intact Si-O bond near the interface of HfO2/SiO2 on Si(110), 1.0 Å into the amorphous SiO2 from interface 1, the upper (110) face of Si against SiO2, total charge 0, reaction: among the atoms of Si-O + HF, a step that breaks O-H and F-H and forms O-H, Si-F, O-Hf and Si-F
functional: RPBE
remark: one path at one site in one model; not checked against measurements
reaction energy (final less initial state): 0.48 eV